First-principles data

Pb2CdS2Se in Cm, +3% biaxial strain in the (001) plane, other dimensions held
functional: SevenNet-l3i5 (machine-learned potential)
strain energy per atom: 10.53 meV per atom
average in-plane stress (tensile positive): 1.716 GPa

Sr2PtPd3 in R-3m, rhombohedral, ε_biax = +1.6% in the (10-10) plane
functional: PET-MAD-S 1.6 (machine-learned potential)
strain energy per atom: 4.450 meV per atom
average in-plane stress (tensile positive): 2.231 GPa